First-principles data

PBEsol on HSE06 geometries gives a titanium substitutional on magnesium next to a missing magnesium atom in MgO (charge -1, spin 1/2, about Cs symmetry, nucleus: Mg with 6 O at 2.09 to 2.12 Å, 3.04 Å from the atom with the most spin, mean of 2 alike) a ²⁵Mg quadrupolar coupling constant CQ of -0.92 MHz and a ∫(ρ↑ − ρ↓) dV over the atom's Voronoi cell of 0.003 electrons.